[PBE0-D3(BJ)/SMD//B3LYP-D4] the aqueous cleavage of the Si-O bond of Si(OH)2-O in the ring Si(OH)2O(Si(OH)2O)2 (a cluster model of strained SiO2) by HF with H3O⁺, 3 further explicit waters, etchant at 1 mol/L, its parts already together, associative path (remark: this method missed its lab check): Gibbs energy of the reactant complex relative to the separated reactants (25 °C) = 11.2 kJ/mol, Gibbs energy of the first transition state relative to the separated reactants (Si-F forms and H transfer, 25 °C) = 49.9 kJ/mol, Gibbs energy of the first intermediate relative to the separated reactants (adduct, 25 °C) = 33.5 kJ/mol, Gibbs energy of the second intermediate relative to the separated reactants (adduct, 25 °C) = 39.5 kJ/mol, Gibbs energy of the third transition state relative to the separated reactants (Si-O breaks, 25 °C) = 41.5 kJ/mol, Gibbs energy of the product complex relative to the separated reactants (25 °C) = -4.5 kJ/mol
[LC-ωPBE-D3(BJ)/SMD//B3LYP-D4] aq. H2O2 oxidation of Ge(SiH3)(OH)2-SiH3 (Ge-Si bond, SiGe cluster model), 1 further explicit water, etchant at 1 mol/L, multistep oxidation (remark: this method missed its lab check): Gibbs energy of the reactant complex relative to the separated reactants (25 °C) = 21.6 kJ/mol, Gibbs energy of the first transition state relative to the separated reactants (Si-O forms and 2 H transfers, 25 °C) = 95.8 kJ/mol, Gibbs energy of the first intermediate relative to the separated reactants (with the bond whole, 25 °C) = 101.0 kJ/mol, Gibbs energy of the second transition state relative to the separated reactants (Ge-Si breaks, 25 °C) = 119.5 kJ/mol, Gibbs energy of the second intermediate relative to the separated reactants (with the bond broken and nothing in its place, 25 °C) = 66.9 kJ/mol, Gibbs energy of the third transition state relative to the separated reactants (Ge-O forms, O-O breaks and 2 H transfers, 25 °C) = 120.5 kJ/mol
[ωB97M-V/SMD//B3LYP-D4] the aqueous cleavage of the Si-O bond of Si(CH3)2(OSi(CH3)3)-OSi(CH3)3 by acid hydrolysis with H3O⁺, 3 further explicit waters, etchant at 1 mol/L, direct path with no adduct (remark: this method missed its lab check; probably too high, as the hydronium must stay beside the bond): Gibbs energy of the reactant complex relative to the separated reactants (25 °C) = 26.4 kJ/mol, Gibbs energy of the product complex relative to the separated reactants (25 °C) = 38.9 kJ/mol
[LC-ωPBE-D3(BJ)/SMD//B3LYP-D4] aqueous cleavage of the Si-N bond of Si(OH)2-NH in the ring Si(OH)2NH(SiH2NH) (a cluster model of silicon nitride) by F⁻, plus 3 explicit H2O, etchant conc. 1 M, proceeding associatively (remark: this method missed its lab check): Gibbs energy of the reactant complex relative to the separated reactants (25 °C) = 27.0 kJ/mol, Gibbs energy of the first transition state relative to the separated reactants (Si-F forms, 25 °C) = 41.1 kJ/mol, Gibbs energy of the intermediate relative to the separated reactants (adduct, 25 °C) = 21.6 kJ/mol, Gibbs energy of the second transition state relative to the separated reactants (Si-N breaks and 2 H transfers, 25 °C) = 22.7 kJ/mol, Gibbs energy of the product complex relative to the separated reactants (25 °C) = -57.8 kJ/mol
[LC-ωPBE-D3(BJ)/SMD//B3LYP-D4] H2O2-mediated Zr–O bond scission in the ZrO2 model cluster Zr(OH)2F-OZr(OH)3 in water without cleavage of the etchant's O–O bond, 3 additional explicit water molecules, 1 M etchant, pathway in which the metal first binds the incoming group (remark: this method missed its lab check; includes the metal's uptake of water; the metal may hold too few waters; forms with a further bridge, which can be much lower, were left out): Gibbs energy of the reactant complex relative to the separated reactants (25 °C) = -46.1 kJ/mol, Gibbs energy of the first intermediate relative to the separated reactants (with the bond whole and a new group other than water on the metal, 25 °C) = -56.2 kJ/mol, Gibbs energy of the second transition state relative to the separated reactants (H transfer, 25 °C) = -54.1 kJ/mol, Gibbs energy of the second intermediate relative to the separated reactants (with the bond whole and a new group other than water on the metal, 25 °C) = -89.8 kJ/mol, Gibbs energy of the third transition state relative to the separated reactants (Zr-O breaks, 25 °C) = -2.1 kJ/mol, Gibbs energy of the product complex relative to the separated reactants (25 °C) = -54.4 kJ/mol
[ωB97M-V/C-PCM//B3LYP-D4] aqueous oxidation of the Si-Si bond of Si(OSiH3)2(SiH3)-SiH3 (a cluster model of silicon under its native oxide) by HO2⁻, microsolvated by 3 additional H2O, c(etchant) = 1 mol/L, oxidation in multiple steps (remark: this method missed its lab check): Gibbs energy of the reactant complex relative to the separated reactants (25 °C) = 18.3 kJ/mol, Gibbs energy of the intermediate relative to the separated reactants (adduct, 25 °C) = -19.0 kJ/mol, Gibbs energy of the second transition state relative to the separated reactants (Si-O forms, Si-Si breaks and O-O breaks, 25 °C) = 9.7 kJ/mol, Gibbs energy of the product complex relative to the separated reactants (25 °C) = -561.5 kJ/mol
[ωB97M-V/SMD//B3LYP-D4] Si–N bond scission by NH4⁺/HF2⁻ in water for the SiF3-NHSiH3 cluster model of silicon nitride, with 3 extra water molecules treated explicitly, 1 mol L⁻¹ preassembled etchant, via an associative pathway (remark: this method missed its lab check): Gibbs energy of the reactant complex relative to the separated reactants (25 °C) = 26.0 kJ/mol, Gibbs energy of the first intermediate relative to the separated reactants (adduct, 25 °C) = -17.0 kJ/mol, Gibbs energy of the second transition state relative to the separated reactants (2 H transfers, 25 °C) = 9.8 kJ/mol, Gibbs energy of the second intermediate relative to the separated reactants (adduct, 25 °C) = -6.4 kJ/mol, Gibbs energy of the third transition state relative to the separated reactants (Si-F forms, 25 °C) = -0.6 kJ/mol, Gibbs energy of the third intermediate relative to the separated reactants (adduct, 25 °C) = -85.8 kJ/mol
[ωB97M-V/SMD//B3LYP-D4] H2O2-mediated Hf–O bond scission in the HfO2 model cluster Hf(OH)3-OHf(OH)3 in water without cleavage of the etchant's O–O bond, 3 additional explicit water molecules, 1 M etchant, pathway in which the metal first binds the incoming group (remark: this method missed its lab check; includes the metal's uptake of water; the metal may hold too few waters; forms with a further bridge, which can be much lower, were left out): Gibbs energy of the reactant complex relative to the separated reactants (25 °C) = -54.1 kJ/mol, Gibbs energy of the first transition state relative to the separated reactants (Hf-O forms, 25 °C) = -41.6 kJ/mol, Gibbs energy of the first intermediate relative to the separated reactants (with the bond whole and a new group other than water on the metal, 25 °C) = -75.7 kJ/mol, Gibbs energy of the second transition state relative to the separated reactants (H transfer, 25 °C) = -75.4 kJ/mol, Gibbs energy of the second intermediate relative to the separated reactants (with the bond whole and a new group other than water on the metal, 25 °C) = -85.9 kJ/mol, Gibbs energy of the third transition state relative to the separated reactants (Hf-O forms and 2 H transfers, 25 °C) = -59.7 kJ/mol
[DLPNO-CCSD(T)/CBS//B3LYP-D4 plus ωB97M-V/SMD solvation] aqueous cleavage of the P-O bond of [PH(O)(OH)-OPH(O)2]⁻ by water, neat H₂O, direct path not via an adduct, 3 added explicit H₂O (remark: this method missed its lab check): Gibbs energy of the reactant complex relative to the separated reactants (25 °C) = 3.5 kJ/mol, Gibbs energy of the transition state relative to the separated reactants (P-O forms, P-O breaks and H transfer, 25 °C) = 100.1 kJ/mol, Gibbs energy of the product complex relative to the separated reactants (25 °C) = -17.2 kJ/mol
[PBE0-D3(BJ)/SMD//B3LYP-D4] the aqueous cleavage of the Ge-O bond of Ge(GeH3)3-OH (a cluster model of germanium) by F⁻, 3 further explicit waters, etchant at 1 mol/L, associative path (remark: this method missed its lab check): Gibbs energy of the reactant complex relative to the separated reactants (25 °C) = 25.1 kJ/mol, Gibbs energy of the intermediate relative to the separated reactants (adduct, 25 °C) = 51.8 kJ/mol, Gibbs energy of the second transition state relative to the separated reactants (Ge-O breaks and H transfer, 25 °C) = 75.8 kJ/mol, Gibbs energy of the product complex relative to the separated reactants (25 °C) = 62.3 kJ/mol
[DLPNO-CCSD(T)/CBS//B3LYP-D4 plus ωB97M-V/SMD solvation] Si-N bond-breaking reaction in wet etching of silicon nitride by aqueous HF plus H3O⁺ (cluster model Si(NH2)2(OH)-NHSiH3), with 3 extra water molecules treated explicitly, 1 mol L⁻¹ preassembled etchant, via an associative pathway (remark: this method missed its lab check): Gibbs energy of the reactant complex relative to the separated reactants (25 °C) = -20.6 kJ/mol, Gibbs energy of the first transition state relative to the separated reactants (Si-F forms and H transfer, 25 °C) = -12.4 kJ/mol, Gibbs energy of the first intermediate relative to the separated reactants (adduct, 25 °C) = -54.4 kJ/mol, Gibbs energy of the second intermediate relative to the separated reactants (adduct, 25 °C) = -117.6 kJ/mol, Gibbs energy of the third transition state relative to the separated reactants (Si-O forms, 25 °C) = -90.4 kJ/mol, Gibbs energy of the third intermediate relative to the separated reactants (adduct, 25 °C) = -100.2 kJ/mol
[LC-ωPBE-D3(BJ)/SMD//B3LYP-D4] aqueous cleavage of the Zn-O bond of Zn(OH)(H2O)2-OZn(OH)(H2O)2 (a cluster model of an oxide of In, Ga, Zn or Sn, such as IGZO or ITO) by oxalic acid, 3 additional explicit water molecules, 1 M etchant, pathway in which the metal first binds the incoming group (remark: this method missed its lab check; includes the metal's uptake of water; the metal may hold too few waters; forms with a further bridge, which can be much lower, were left out): Gibbs energy of the reactant complex relative to the separated reactants (25 °C) = -76.0 kJ/mol, Gibbs energy of the first transition state relative to the separated reactants (Zn-O forms, 25 °C) = -59.7 kJ/mol, Gibbs energy of the first intermediate relative to the separated reactants (with the bond whole and a new group other than water on the metal, 25 °C) = -77.8 kJ/mol, Gibbs energy of the second transition state relative to the separated reactants (Zn-O forms, 25 °C) = -71.1 kJ/mol, Gibbs energy of the second intermediate relative to the separated reactants (with the bond whole and a new group other than water on the metal, 25 °C) = -93.7 kJ/mol, Gibbs energy of the third transition state relative to the separated reactants (Zn-O breaks, 25 °C) = -71.5 kJ/mol
[PBE0-D3(BJ)/SMD//B3LYP-D4] wet-chemical Si-Si bond oxidation by aqueous peracetic acid in a Si(SiH3)(OH)2-SiH3 cluster representing silicon, microsolvated by 3 additional H2O, c(etchant) = 1 mol/L, oxidation in multiple steps (remark: this method missed its lab check): Gibbs energy of the reactant complex relative to the separated reactants (25 °C) = 8.3 kJ/mol, Gibbs energy of the first transition state relative to the separated reactants (Si-O forms and 3 H transfers, 25 °C) = 70.4 kJ/mol, Gibbs energy of the intermediate relative to the separated reactants (adduct, 25 °C) = 48.6 kJ/mol, Gibbs energy of the second transition state relative to the separated reactants (2 Si-O bonds form, Si-Si breaks and O-O breaks, 25 °C) = 64.1 kJ/mol, Gibbs energy of the product complex relative to the separated reactants (25 °C) = -515.6 kJ/mol
[DLPNO-CCSD(T)/CBS//B3LYP-D4 plus ωB97M-V/SMD solvation] Si–H bond cleavage in the silicon cluster model SiH(SiH3)2-H by HF2⁻ in aqueous solution, 1 further explicit water, etchant at 1 mol/L, associative path (remark: this method missed its lab check; with so few waters the separated reactants lie too high, so the etchant seems too reactive): Gibbs energy of the reactant complex relative to the separated reactants (25 °C) = 35.8 kJ/mol, Gibbs energy of the first transition state relative to the separated reactants (Si-F forms, 25 °C) = 75.3 kJ/mol, Gibbs energy of the intermediate relative to the separated reactants (adduct, 25 °C) = 69.7 kJ/mol, Gibbs energy of the second transition state relative to the separated reactants (Si-F forms, Si-H breaks and H transfer, 25 °C) = 88.4 kJ/mol, Gibbs energy of the product complex relative to the separated reactants (25 °C) = -41.4 kJ/mol
[ωB97M-V/C-PCM//B3LYP-D4] cleavage of the Ge–H bond in the germanium cluster model GeH(GeH3)2–H by HF in aqueous solution, with 2 extra water molecules treated explicitly, 1 mol L⁻¹ etchant, direct pathway involving no adduct (remark: this method missed its lab check): Gibbs energy of the reactant complex relative to the separated reactants (25 °C) = 40.6 kJ/mol, Gibbs energy of the transition state relative to the separated reactants (Ge-F forms, Ge-H breaks and H transfer, 25 °C) = 174.6 kJ/mol, Gibbs energy of the product complex relative to the separated reactants (25 °C) = 33.3 kJ/mol
[ωB97M-V/C-PCM//B3LYP-D4] aqueous reaction Si(NH2)3-NH2 + NH2O⁻ (Si–N scission, SiN_x cluster model), plus 3 explicit H2O, etchant conc. 1 M, proceeding associatively (remark: this method missed its lab check): Gibbs energy of the reactant complex relative to the separated reactants (25 °C) = 28.8 kJ/mol, Gibbs energy of the first transition state relative to the separated reactants (Si-O forms, 25 °C) = 54.2 kJ/mol, Gibbs energy of the first intermediate relative to the separated reactants (adduct, 25 °C) = 39.2 kJ/mol, Gibbs energy of the second transition state relative to the separated reactants (H transfer, 25 °C) = 43.6 kJ/mol, Gibbs energy of the second intermediate relative to the separated reactants (adduct, 25 °C) = 23.0 kJ/mol, Gibbs energy of the third transition state relative to the separated reactants (Si-N breaks, 25 °C) = 29.6 kJ/mol
[ωB97M-V/SMD//B3LYP-D4] the aqueous cleavage of the Ge-O bond of Ge(OH)F2-OGe(OH)3 (a cluster model of GeO2) by H2O2 (keeping its O-O bond), 3 further explicit waters, etchant at 1 mol/L, associative path (remark: this method missed its lab check): Gibbs energy of the reactant complex relative to the separated reactants (25 °C) = 13.8 kJ/mol, Gibbs energy of the first transition state relative to the separated reactants (Ge-O forms, 25 °C) = 21.3 kJ/mol, Gibbs energy of the first intermediate relative to the separated reactants (adduct, 25 °C) = -1.2 kJ/mol, Gibbs energy of the second transition state relative to the separated reactants (Ge-O forms, 25 °C) = 22.1 kJ/mol, Gibbs energy of the second intermediate relative to the separated reactants (adduct, 25 °C) = 11.0 kJ/mol, Gibbs energy of the third transition state relative to the separated reactants (H transfer, 25 °C) = 19.2 kJ/mol
[ωB97M-V/C-PCM//B3LYP-D4] the aqueous cleavage of the Si-O bond of Si(OH)3-OZr(OH)3 (a cluster model of a silicate of Zr) by water (helped by H3PO4), 3 further explicit waters, etchant at 1 mol/L, associative path (remark: this method missed its lab check; includes the metal's uptake of water; the metal may hold too few waters; forms with a further bridge, which can be much lower, were left out): Gibbs energy of the reactant complex relative to the separated reactants (25 °C) = -84.4 kJ/mol, Gibbs energy of the first transition state relative to the separated reactants (Si-O forms, 25 °C) = 1.1 kJ/mol, Gibbs energy of the first intermediate relative to the separated reactants (adduct, 25 °C) = -7.2 kJ/mol, Gibbs energy of the second intermediate relative to the separated reactants (adduct, 25 °C) = -3.3 kJ/mol, Gibbs energy of the third transition state relative to the separated reactants (Si-O breaks, 25 °C) = 12.3 kJ/mol, Gibbs energy of the product complex relative to the separated reactants (25 °C) = -74.6 kJ/mol
[ωB97M-V/C-PCM//B3LYP-D4] the aqueous cleavage of the Si-F bond of Si(SiH3)3-F (a cluster model of silicon after a halogen's etch) by water, 6 further explicit waters, in pure water, associative path (remark: this method missed its lab check): Gibbs energy of the reactant complex relative to the separated reactants (25 °C) = 21.1 kJ/mol, Gibbs energy of the intermediate relative to the separated reactants (adduct, 25 °C) = 28.9 kJ/mol, Gibbs energy of the second transition state relative to the separated reactants (Si-F breaks and H transfer, 25 °C) = 70.6 kJ/mol, Gibbs energy of the product complex relative to the separated reactants (25 °C) = 31.3 kJ/mol
[ωB97M-V/C-PCM//B3LYP-D4] cleavage of the Ge–Si bond by NH3 in water for the GeH2(SiH3)-SiH3 cluster model of SiGe, with 3 extra water molecules treated explicitly, 1 mol L⁻¹ etchant, direct pathway involving no adduct (remark: this method missed its lab check): Gibbs energy of the reactant complex relative to the separated reactants (25 °C) = 37.2 kJ/mol, Gibbs energy of the intermediate relative to the separated reactants (with the bond broken and a new group on the center, 25 °C) = 169.7 kJ/mol, Gibbs energy of the second transition state relative to the separated reactants (2 H transfers, 25 °C) = 183.1 kJ/mol, Gibbs energy of the product complex relative to the separated reactants (25 °C) = 45.1 kJ/mol
[ωB97M-V/C-PCM//B3LYP-D4] Al-O bond-breaking reaction in wet etching of Al silicate (cluster model [Al(OH)3-OSi(OH)3]⁻) by aqueous HF, 3 additional explicit water molecules, 1 M etchant, pathway in which the metal first binds the incoming group (remark: this method missed its lab check; includes the metal's uptake of water; the metal may hold too few waters; forms with a further bridge, which can be much lower, were left out): Gibbs energy of the reactant complex relative to the separated reactants (25 °C) = -9.0 kJ/mol, Gibbs energy of the first transition state relative to the separated reactants (Al-F forms, 25 °C) = 26.1 kJ/mol, Gibbs energy of the first intermediate relative to the separated reactants (with the bond whole and a new group other than water on the metal, 25 °C) = -51.9 kJ/mol, Gibbs energy of the second transition state relative to the separated reactants (2 H transfers, 25 °C) = 14.5 kJ/mol, Gibbs energy of the second intermediate relative to the separated reactants (with the bond whole and a new group other than water on the metal, 25 °C) = -10.3 kJ/mol, Gibbs energy of the product complex relative to the separated reactants (25 °C) = -27.4 kJ/mol
[ωB97M-V/C-PCM//B3LYP-D4] the aqueous oxidation of the Ge-H bond of Ge(GeH3)2(SiH3)-H (a cluster model of SiGe) by peracetic acid, 3 further explicit waters, etchant at 1 mol/L, one-step oxidation (remark: this method missed its lab check): Gibbs energy of the reactant complex relative to the separated reactants (25 °C) = 39.7 kJ/mol, Gibbs energy of the product complex relative to the separated reactants (25 °C) = -313.1 kJ/mol
[LC-ωPBE-D3(BJ)/SMD//B3LYP-D4] wet-etch step in which aqueous H2PO4⁻ breaks the Si-O bond of the SiO2 cluster model Si(OSiH3)F2-OSiH3, plus 3 explicit H2O, etchant conc. 1 M, proceeding associatively (remark: this method missed its lab check): Gibbs energy of the reactant complex relative to the separated reactants (25 °C) = 24.7 kJ/mol, Gibbs energy of the first intermediate relative to the separated reactants (adduct, 25 °C) = 1.7 kJ/mol, Gibbs energy of the second transition state relative to the separated reactants (Si-O forms, 25 °C) = 30.8 kJ/mol, Gibbs energy of the second intermediate relative to the separated reactants (adduct, 25 °C) = 15.0 kJ/mol, Gibbs energy of the third intermediate relative to the separated reactants (adduct, 25 °C) = 32.1 kJ/mol, Gibbs energy of the fourth intermediate relative to the separated reactants (adduct, 25 °C) = 29.4 kJ/mol
[r2SCAN-D4/SMD//B3LYP-D4] Si-F cleavage reaction between the OH⁻ anion and halogen-etched silicon in aqueous media (cluster model: Si(SiH3)3-F), plus 6 explicit H2O, etchant conc. 1 M, proceeding associatively (remark: this method missed its lab check): Gibbs energy of the reactant complex relative to the separated reactants (25 °C) = 23.9 kJ/mol, Gibbs energy of the intermediate relative to the separated reactants (adduct, 25 °C) = -5.7 kJ/mol, Gibbs energy of the second transition state relative to the separated reactants (Si-F breaks, 25 °C) = -8.6 kJ/mol, Gibbs energy of the product complex relative to the separated reactants (25 °C) = -33.5 kJ/mol